First-principles data

[HSE06 hybrid DFT] orthorhombic antimony sulfide, substitutional In on the Sb site (In_{Sb}), Wyckoff 4c, CN = 5 (S), d_avg = 2.70 Å: (2-/0) CTL above the VBM = 1.48 eV, (2-/0) CTL below the CBM = 0.35 eV
[r²SCAN+rVV10//rev-vdW-DF2] the reaction NH2* → NH* + H* on Rh(211) precovered with 9.4 NH per nm², 1.07 nm² cell (remark: the same calculation in rev-vdW-DF2 missed its lab check on clean surfaces' barriers; the slab's lower magnetic state isn't used): activation barrier relative to the adsorbed reactant = 1.91 eV, reverse reaction barrier with respect to separately adsorbed products = 1.05 eV, ΔEa,app (covered − clean), with gas-phase reference states = 1.43 eV
[r²SCAN on r²SCAN+rVV10 geometries] amorphous HfO₂ with 6.7 F atoms/nm², surface F atom (bonded to Hf, and to Mo of the adsorbate; 2.0 Å below the adsorbate-free surface's top heavy atom) beside intact adsorbed MoO2Cl2, θ = 0.84 nm⁻² (remark: one small patch, and a learned potential made the glass; the surface is metastable, as it has a lower form; at best metastable, as a reacted form is lower): atoms-in-molecules (AIM) charge on F in the ground state = -0.75 e, Bader charge of F with the core hole (hole charge included) = -0.03 e
[G0W0@ωB97X-D3(BJ)//ωB97X-D3(BJ)] gaseous GaH3(CO), name: carbonyltrihydridogallium (remark: not checked against measurements): binding energy of occupied level 2, counted from the highest, with levels of like energy grouped = 13.8 eV, binding energy of occupied level 3, counted from the highest, with levels of like energy grouped = 17.2 eV, binding energy of occupied level 4, counted from the highest, with levels of like energy grouped = 18.0 eV, binding energy of occupied level 5, counted from the highest, with levels of like energy grouped = 20.8 eV, binding energy of occupied level 6, counted from the highest, with levels of like energy grouped = 25.8 eV, binding energy of occupied level 7, counted from the highest, with levels of like energy grouped = 37.1 eV
[DD-PBE0 on HSE06 geometries] 4H-SiC in P63mc, Al on Si's site next to vanadium (V, which isn't a vacancy) on Si's site, 4H polytype, charge -1, spin 1/2, on the hexagonal site of Si and the quasi-cubic site of Si, about Cs symmetry, nucleus: Si with 4 C at 1.85 to 1.90 Å, 3.11 Å from the atom with the most spin, mean of 2 alike: spin-up minus spin-down electron count in the atom's Voronoi cell = 0.009 electrons
[DD-PBE0 on HSE06 geometries] wurtzite AlN in P63mc, Hf on Al's site next to Si on Al's site, charge +1, spin 1/2, about C1 symmetry, nucleus: Al with 4 N at 1.86 to 1.94 Å, 2.94 Å from the atom with the most spin (remark: sensitive to the k-mesh): ²⁷Al quadrupolar coupling constant = 6.05 MHz, spin-up minus spin-down electron count in the atom's Voronoi cell = 0.058 electrons
[HSE06 hybrid DFT] wurtzite gallium nitride in P6₃mc, #186, Sn-Fe pair (Sn_{Ga}–Fe_{Ga}), charge 0, spin 2, about Cs symmetry, nucleus: Ga with 4 N at 1.91 to 1.96 Å, 3.13 Å from the atom with the most spin, mean of 2 alike: ⁶⁹Ga quadrupolar coupling constant CQ = -10.3 MHz, EFG asymmetry parameter η = 0.45, spin-up minus spin-down electron count in the atom's Voronoi cell = 0.008 electrons, PAW-sphere s spin population of the atom = 0.002 electrons, spin-up minus spin-down p occupation in the atom's PAW sphere = 0.003 electrons, d-orbital spin population in the atom's PAW sphere = 0.003 electrons
[r²SCAN+rVV10] (0001)-oriented α-Al₂O₃ with a hydroxylated surface (15.3 bridging OH sites/nm²), band of the Hf-O stretch of OH bonded to Hf (mixed with the symmetric Al-O stretch of OH bonded to two Al and Hf; one mode per cell) at the reacting site after the step O-HfCl3* + H2O → O-HfCl2(OH)* + HCl (earlier: HfCl4 binds at O-H and loses Cl as HCl), in-plane cell area of 1.4 nm² (remark: not checked against measurements; the product may have lower forms; less sure, as it couples to atoms that were held): infrared intensity per cell for polarization perpendicular to the surface = 25 km/mol
[r²SCAN with semicore states] amorphous InGaZnO₄ quenched at 3 K/ps, Zn atom (bonded to 4 O at 1.85 to 2.14 Å), quenched sample no. 6, free of defects (remark: such values missed their lab check; a learned potential made the glass): ⁶⁷Zn quadrupole coupling C_Q (eQV_zz/h) = 33.4 MHz
[r²SCAN+rVV10] α-cristobalite SiO2(101) with 4.9 single silanols per nm², band of the O-H stretch of hydrogen-bonded OH bonded to Si (one mode per cell) at the reacting site after the step O-HfCl3* + O → O-HfOCl2* + Cl (earlier: HfCl4 binds at O-H and loses Cl as HCl), 1.6 nm² cell (remark: such values missed their lab check in r2SCAN+rVV10; the product may have lower forms): harmonic wavenumber = 3373 1/cm, harmonic frequency with H replaced by D = 2465 1/cm
[ωB97M-V with measured sublimation enthalpies] reaction Ir(acac)(CO)2(g) + 1/2 CH3OH(g) → Ir(s) + Hacac(g) + 1/2 HCHO(g) + 2 CO(g), Hacac: acetylacetone (enol), acac: acetylacetonate (remark: this method missed its lab check): ΔH_rxn(298 K) = 0.93 eV
[PBEsol on rescaled r²SCAN geometries] TaN (tantalum nitride) in P-6m2, #187, (10-10) cleavage with S replacing N atoms at the fracture plane, WC-type structure, 2.95 S per nm² or 1 per 4 primitive surface cells, neutral cell, cleaved between planes 1.70 Å apart, N-terminated on one side and Ta-terminated on the other (remark: not checked against measurements; may be of another magnetic state): W_sep(with S) − W_sep(pure) per S atom for rigid cleavage = -2.44 eV, peak cohesive stress in unrelaxed cleavage, approximated by the stress at r2SCAN's peak-stress opening = 58.4 GPa, relative shift of the maximum traction from the pure-crystal value, estimated at the opening of maximum traction in r2SCAN = -7.2 %
[RPBE on r²SCAN+rVV10 geometries] Zr single atom + 2 V_S (adjacent, both top layer) in free-standing 1H-WS₂ monolayer (remark: not checked against measurements; from below, a trap on the path costs more to leave): Ea for penetration of the sheet from above, from the landing site = 5.03 eV, out-of-plane diffusion barrier across the sheet from the bottom side, from the landing site = 1.89 eV
[r²SCAN ΔSCF on HSE06 geometries] SiO₂ on the (001) surface of relaxed Si₀.₂₅Ge₀.₇₅, O atom (bonded to 2 Si at 1.62 to 1.67 Å with an angle of 119°; 3.1 Å from the defect's centre; 0.4 Å into the amorphous SiO2 from the interface) at a Ge dangling bond (backed by two Si and one Ge) (charge 0; spin moment 1 μB; 1.4 Å into the Si0.25Ge0.75 from the interface) in a stack (remark: atoms' shifts narrowly missed their lab check; one small model of the interface; the alloy is an ordered stand-in; the mean of any spin-split line): O 1s binding energy shift relative to the average inside the defect-free amorphous SiO₂ = -1.39 eV
[r²SCAN+rVV10//rev-vdW-DF2] reaction Ru(tmm)(CO)3* → Ru(tmm)(CO)2* + CO* on Ru(10-15) precovered with 2.4 tmm per nm², 1.69 nm² cell, tmm: trimethylenemethane (remark: the same calculation in rev-vdW-DF2 missed its lab check on clean surfaces' barriers; a ligand is bound by another atom than usual): activation barrier relative to the adsorbed reactant = 0.04 eV
[optB88-vdW//rev-vdW-DF2] Al(C₂H₅)₃ adsorbed on (110)-oriented, Al/Co-terminated CoAl after prior adsorption of 4.4 CO per nm², in-plane cell area 0.91 nm² (remark: the same calculation in rev-vdW-DF2 missed its lab check on clean surfaces; a bond is so stretched that an adsorbate may be little more than its pieces; a pose with a barely broken bond is lower; an adsorbed state may be short-lived; it may split as it lands): Ead (negative = bound) = -1.48 eV, adsorption energy difference from the bare surface (positive if weaker) = 0.19 eV
[PBE0-D3(BJ)//ωB97X-D3(BJ)] product complex (PC) for the ligand exchange Ru(CH₃)F₄(g) + Al(CH₃)₃(g) → Ru(CH₃)₂F₃(g) + Al(CH₃)₂F(g), 2S + 1 = 4 (remark: not checked against measurements): relative enthalpy ΔH at 298 K (isolated reactants taken as zero) = -258.2 kJ mol⁻¹
[transition-state theory on PBEsol with r²SCAN+rVV10's prefactor] a single Co adatom on Cu(100) with Zn in a quarter of its top layer (remark: not checked against measurements; the added element's arrangement is assumed; the prefactor is assumed, and may be tenfold off): adatom-surface atom exchange rate per path at 25 °C = 7.9 s⁻¹, adatom-surface atom exchange rate per path at 100 °C = 1800 s⁻¹, adatom-surface atom exchange rate per path at 250 °C = 830000 s⁻¹, adatom-surface atom exchange rate per path at 400 °C = 2.5e+07 s⁻¹
[r²SCAN+rVV10//rev-vdW-DF2] reaction HI* → H* + I* on Mo(110) precovered with 2.3 acac per nm², 1.75 nm² cell, acac: acetylacetonate (remark: not checked against measurements; the layer rearranges into a higher form than its reference, and a lower one may exist; the layer has a lower arrangement that the search missed): surface reaction energy ΔE, each adsorbate in its own cell = -3.04 eV
[HSE06-D3(BJ)//r²SCAN+rVV10] (2×1) Si(100) with one fluorine atom chemisorbed on each atom of the surface dimers, etch step F(g) → F (on the site's own Si), with the surface's Si-Si parted (the first reaction of F• near the Si-Si dimer bond of (*Si)2(*SiF)SiF; biaxially strained by -2%), simulation cell of 1.14 nm² (remark: its k-points omit Γ, so the gap may be too wide; the etchant has already bound at the start; the saddle may be that of another motion): calculated Eg of the thin slab at the TS, surface states included = 0.84 eV
[rev-vdW-DF2] Si₃H₈ on Ni-terminated δ-Ni₂Si(100) (b < a < c setting) with 5.7 Cl nm⁻² preadsorbed, in-plane cell area 1.05 nm² (remark: this method missed its lab check on clean surfaces; an adsorbed state may be short-lived; it may split as it lands): Ead (negative = bound) = -1.54 eV
[RPBE at r²SCAN's lattice] HfZrO₄ (HZO) in Pc, #7, Sc-N pair (Sc_{Hf}–N_{O}), polar o-phase, alternating Hf/Zr (001) layers, q = +1, 3-coordinate O site, defect point group C1: N-O bond distance at the defect site = 1.404 Å
[optB88-vdW on rev-vdW-DF2 geometries] clean RuAl(110) surface, ordered monolayer of the carboxylic acid C13H26O2 (R-COOH → RCOO* + ½ H2, R = dodecyl), grafting density 5.32 molecules/nm², 2 per simulation cell (remark: this kind of calculation missed its lab check; r2SCAN+rVV10's magnetism here may be an artefact; such changes were mostly too negative; noisy by about 0.05 eV): work function shift ΔΦ on coating = -1.38 eV
[B3LYP-D4/C-PCM with no outer waters] uncharged aqueous species [Mn(C₂H₄NO₂)(OH)(H₂O)₃], distorted octahedral, sextet, ligand bound by 1 amine N and 1 carboxyl O; ligand, in any protonation state: glycinate: manganese–carboxyl oxygen bond length = 2.194 Å, Mn–N_amine bond distance = 2.273 Å, Mn–OH bond length = 2.038 Å, min. Mn–water bond length = 2.291 Å, max. manganese–water bond length r(Mn–Ow) = 2.345 Å
[optB88-vdW//rev-vdW-DF2] reaction Al(C2H5)(Cp)* → Al(C2H5)* + (Cp)* on Al-terminated NiAl(100) (remark: this method puts whole depositions too far uphill; an adsorbate's ring lies on the surface, and has nearly left its metal): surface reaction energy ΔE, each adsorbate in its own cell = -1.03 eV
[ωB97X-D3(BJ)] transition state of the gas-phase reaction Hf(CH3)2Cp2 + SiCl(OSiH3)3 → Hf(CH3)2CpCl + Si(OSiH3)3(cyclo[CHCHCHCHCH]), singlet path, step 2 of 2; second reactant: a molecular model of a chloride; surface modeled: silica: imaginary-mode wavenumber (magnitude) = 72 1/cm, H–Cl distance for the extra bond between the two reactants = 1.88 Å, H–Cl Mayer BO (additional inter-reactant bond) = 0.29, Hirshfeld charge of the first reactant fragment = 0.27 e
[HISS] a Ga dangling bond (backed by three As) near the interface of HfO2 on GaAs(110), 1.0 Å into the GaAs from interface 1, the upper (110) face of GaAs against HfO2, total charge +1, reaction: Ga-H + H on an anion → bare Ga + H2 (remark: one path at one site in one model; the reactants have a lower arrangement; not checked against measurements): forward barrier height = 0.65 eV, energy change of the reaction (products minus reactants) = 0.23 eV
[PW6B95-D3(BJ)//ωB97X-D3(BJ)] gas-phase protolysis Ir(MeCp)(chd) + HBr → Ir(chd)Br + MeCpH, MeCpH: 1-methylcyclopentadiene, chd: 1,3-cyclohexadiene (remark: the same calculation in ωB97M-V missed its lab check on transition metals' reaction enthalpies): reaction enthalpy ΔHr (298 K) = 85.7 kJ mol⁻¹
[r²SCAN+rVV10] nonpolar orthorhombic Pbcn polymorph of HfO₂ at an La cation fraction of 12.5% and a compensating O-vacancy site fraction of 3.12%, Hf₂₈La₄O₆₂ SQS supercell, one configuration, matched to the polar phase's (001) plane at -2% biaxial strain, own lowest-energy orientation (remark: not checked against measurements; the polar phase is strongly distorted): energy referenced to the polar Pca21 film = 25.3 meV per formula unit
[r²SCAN on HSE06 geometries] rutile titanium dioxide, Mg-Al pair (Mg_{Ti}–Al_{Ti}), charge 0, spin 1/2, about C1 symmetry, nucleus: O with 1 Ti at 1.80 Å, 1 Al at 1.85 Å and 1 Mg at 2.04 Å, 2.5 Å from the atom with the most spin (remark: a lower, rearranged state exists; in a test radical the isotropic part was over 25% off the all-electron value): ¹⁷O hyperfine coupling (Axx + Ayy + Azz)/3 = -2.79 MHz, ¹⁷O anisotropic hfi parameter (A∥ − a)/2 = -7.37 MHz
[r²SCAN+rVV10//rev-vdW-DF2] the reaction CH3CH2CH2CH3* → CH3CH2CH2CH2* + H* on Al/Cu-terminated θ-CuAl2(101) (remark: the same calculation in rev-vdW-DF2 missed its lab check): activation barrier relative to the adsorbed reactant = 1.47 eV, Ea,app (from the gas-phase reactant) = 1.13 eV
[PBEsol on r²SCAN+rVV10 geometries] a shorted capacitor of tetragonal (P42/nmc) ZrO2 (100) between Ru(0001) electrodes, 8 cation planes thick, clamped to the polar phase's lattice, pseudocubic indices, fourfold axis in the plane along the polar phase's long axis, hcp Ru strained to fit the film, abrupt single-domain model (remark: the same calculation in HSE06 missed its lab check; the electrode is strained by up to 5.5%; the film's middle turned polar): Schottky barrier for electrons, averaged over the two electrodes = 1.27 eV, hole barrier height averaged over both interfaces = 2.56 eV